Simulation summary

- AlRhCl6, platinum-on-rhodium substitution in a sheet, on 1 of 4 sublattice sites: HSEsol E_vac − E_CBM 5.00 eV
- Zn3BeSe4 (100) (I-42m), d_slab = 11.0 Å: GGA-PBEsol E_vac − E_CBM 4.96 eV
- SnHf2SSe5 (Cm), 2D slab, 2 layers thick: r2SCAN+D3(BJ) E_vac − E_CBM 5.68 eV
- Cd5S2Te3 (Imm2), (100) surface, 6.6 Å film: HSE E_vac − E_CBM 3.61 eV
- Al2InNP2 (100) (Imm2), d_slab = 9.4 Å: r2SCAN+D4 E_vac − E_CBM 3.93 eV
- ZnNaCsS2, (001)-oriented slab, with a thickness of about 8 Å, orientation given in the ordered crystal's own axes: GGA-PBEsol E_vac − E_CBM 2.29 eV
- HgSbAs (11-20) (P3m1), d_slab = 4.0 Å: BEEF-vdW E_vac − E_CBM 4.57 eV
- Zn2KCsAs2 (11-20) (P-3m1), d_slab = 6.3 Å: GGA-PBEsol E_vac − E_CBM 2.83 eV
- CrSeI (P2_1/m), 2D slab, 2 layers thick: rVV10 E_vac − E_CBM 4.54 eV
- Sr4CaO5 (I4/m), (001) surface, 5.1 Å film: HSE E_vac − E_CBM 0.97 eV
- orthorhombic perovskite SnCdO3 (100), d_slab = 11.2 Å: HSE E_vac − E_CBM 4.81 eV
- TlAsS2 (P-1), 2D slab, 2 layers thick: rev-vdW-DF2 E_vac − E_CBM 3.85 eV